When an ordered monolayer of the phosphonic acid C6H7O3P (R-PO(OH)2 → RPO3H* + H*, R = phenyl, H* on a surface anion) on bare tetragonal SrTiO3(001), SrO-ended is calculated with BEEF-vdW on rev-vdW-DF2 geometries (remark: this kind of calculation missed its lab check; at one density or more, protons moved, so the layer isn't quite the equation's product; at one density or more, includes a rearrangement of the surface), the surface coverage that minimizes the energy per molecule (out of 2.2, 3.3 and 4.95) is 2.20 molecules/nm².

When an ordered monolayer of the phosphonic acid C6H2F5O3P (R-PO(OH)2 → RPO3H* + ½ H2, R = pentafluorophenyl) on bare Ir(111) is calculated with BEEF-vdW on rev-vdW-DF2 geometries (remark: this kind of calculation missed its lab check), the surface coverage that minimizes the energy per molecule (out of 2.62, 3.14 and 3.93) is 3.93 molecules/nm².

We ran r²SCAN+rVV10 on rev-vdW-DF2 geometries on an ordered monolayer of the phosphonic acid C6H7O3P (R-PO(OH)2 → RPO3H* + ½ H2, R = phenyl) on clean Al(111) (remark: this kind of calculation missed its lab check) and found that its surface coverage that minimizes the energy per molecule (out of 3.63, 4.15 and 4.84) is 3.63 molecules/nm².

We ran optB88-vdW on rev-vdW-DF2 geometries on an ordered monolayer of the amine C12H27N (R-NH2 → RNH2*, R = dodecyl) on clean (001) surface of monoclinic ZrO2 (remark: this kind of calculation missed its lab check; at one density or more, includes a rearrangement of the surface) and found that its packing density with the lower energy per molecule (2.48 vs. 3.73) is 3.73 molecules/nm².

When an ordered monolayer of the alcohol C10H5F17O (R-OH → RO* + ½ H2, R = 1H,1H,2H,2H-perfluorodecyl) on clean Rh(111) is calculated with BEEF-vdW on rev-vdW-DF2 geometries (remark: this kind of calculation missed its lab check), the surface coverage that minimizes the energy per molecule (out of 2.3, 2.68 and 3.22) is 2.68 molecules/nm².

We ran r²SCAN+rVV10 on rev-vdW-DF2 geometries on an ordered monolayer of the sulfonic acid C12H26O3S (R-SO3H → RSO3* + ½ H2, R = dodecyl) on clean Ni(111) (remark: this kind of calculation missed its lab check) and found that its surface coverage that minimizes the energy per molecule (out of 3.21, 3.85 and 4.81) is 3.21 molecules/nm².

We ran optB88-vdW on rev-vdW-DF2 geometries on an ordered monolayer of the sulfonic acid C10H5F17O3S (R-SO3H → RSO3* + H*, R = 1H,1H,2H,2H-perfluorodecyl, H* on a surface anion) on bare hexagonal La2O3(0001) (remark: this kind of calculation missed its lab check; at one density or more, includes a rearrangement of the surface) and found that its surface coverage that minimizes the energy per molecule (out of 2.49, 2.99 and 3.74) is 3.74 molecules/nm².

When an ordered monolayer of the phosphonic acid C6H7O3P (R-PO(OH)2 → RPO3H* + H*, R = phenyl, H* on a surface anion) on bare MgO(100) is calculated with r²SCAN+rVV10 on rev-vdW-DF2 geometries (remark: this kind of calculation missed its lab check; at one density or more, protons moved, so the layer isn't quite the equation's product; at one density or more, the molecules pull a cation off the surface, and may etch it), the surface coverage that minimizes the energy per molecule (out of 3.25, 3.79 and 4.55) is 4.55 molecules/nm².